Pca2₁ Hf0.5Zr0.5O2, (011)-oriented film, ε = 0% (biaxial), one Hf16Zr16O64 special quasirandom structure, monodomain, x1 along the long cell axis, x3 along P referenced to fluorite
functional: r2SCAN
remark: not checked against measurements
elastic stiffness coefficient c11 (Voigt notation): 373 GPa
elastic stiffness coefficient c22 (Voigt notation): 403 GPa
elastic stiffness coefficient c33 (Voigt notation): 395 GPa
elastic stiffness coefficient c23 (Voigt notation): 130 GPa
elastic stiffness coefficient c13 (Voigt notation): 107 GPa
elastic stiffness coefficient c12 (Voigt notation): 143 GPa

a free-standing (110) film of 8 cation layers cut from monoclinic (P21/c) Hf0.5Zr0.5O2, Hf and Zr in alternate planes, with 5 H2O taken up on each face per 38 Å² cell
functional: one-shot HSE06 on r2SCAN+rVV10 orbitals and geometries
remark: not checked against measurements
energy measured from the monoclinic (P21/c) bulk and a reservoir of free H2O at 0 K: -190.9 meV per cation
relative energy of the parent bulk polymorph, referenced to bulk monoclinic P21/c: 0.1 meV per cation